First-principles data

Compound  Symmetry  System  Method  Remark  Result
Ga2CaSb2O7  R32  (01-12) surface  r2SCAN  perhaps lowered by a distortion  surface energy γ 0.72 J/m2
Cu2CdGeSe4(001) deposited on BiS2(10-1)  -  -  r²SCAN+rVV10 with HSE06 band edges  -  valence band step from BiS2 to Cu2CdGeSe4 0.716 eV; conduction band step from BiS2 to Cu2CdGeSe4 0.118 eV
PtSn(10-10) with an YPt2(100) overlayer  -  -  r²SCAN+rVV10  -  ideal work of separation 2.76 J/m2; shortest interfacial contact distance 2.64 Å; ΔΦ (YPt2 relative to PtSn) -0.584 eV
BaZrO3(110) deposited on CdSnAs2(110)  -  -  r²SCAN+rVV10 with HSE06 band edges  -  valence band step from CdSnAs2 to BaZrO3 -3.12 eV; conduction band step from CdSnAs2 to BaZrO3 1.36 eV